[r2SCAN meta-GGA] orthorhombic ZnSiN2, uniaxially strained by +1.5% along [100]: m_e* = 0.34 mₑ